DFT results

* C2H6O6 (space group P21/c), at 6 GPa: DD-RSH-CAM calculated E_g^dir 8.407 eV
* MgGeTeO6 (space group P312, No. 149): GW (G0W0 from HSE06) calculated E_g^dir 6.375 eV
* ilmenite-type MgTiO3, uniaxial strain ∥ [0001]: -1.5%: mBJ calculated E_g^dir 4.670 eV; vs lab value: unstrained MgTiO3 (R-3): band gap 3.7 eV (298 K)
* Tl2NbO3F (space group I4mm, No. 107), uniaxial strain ∥ [100]: -1%: SCAN+rVV10 calculated E_g^dir 3.001 eV
* Na2ScSbTe4 (space group P2/m, No. 10): DD-r2SCANH calculated E_g^dir 1.670 eV
* ZnHg3S4 (space group R3m, No. 160): evGW0@r2SCAN calculated E_g^dir 0.678 eV
* Ga3AlPAs3 (space group Pmm2), +3% uniaxial strain along [100], other dimensions held: HSE06 calculated E_g^dir 1.662 eV, E(ε) − E(0) 8.589 meV/atom, σ_uniaxial (tensile > 0) 4.157 GPa
* AsSe (space group P21/c): LDA calculated E_g^dir 1.266 eV
* 2H delafossite YCuO2: RS-DDH calculated E_g^dir 4.502 eV, median of the optical transition energies 8.945 eV
* TlIn4I5 (space group R-3m, No. 166): vdW-DF3-opt2 calculated E_g^dir 1.449 eV
* K3TeO3F3 (space group R3, No. 146): HSE06 calculated E_g^dir 4.679 eV
* AuCl3 (space group P21/c), -1.5% uniaxial strain along [100]: HSE06+D3 calculated E_g^dir 2.698 eV, E(ε) − E(0) 0.397 meV/atom, σ_uniaxial (tensile > 0) -0.190 GPa